DFT results

At the DFT (PBEsol) level, CdSiN2 in P3m1, #156 shows a ΔE_f of -0.24 eV atom⁻¹.